{"compound": "V4N", "space_group": "Pm-3m", "system": "+1% biaxial strain in the (110) plane", "method": "r2SCAN+rVV10", "density of states within about 0.2 eV of the Fermi level [states/eV per atom]": 1.047, "energy relative to the unstrained cell [meV/atom]": -1.991, "mean in-plane stress, positive in tension [GPa]": -2.091}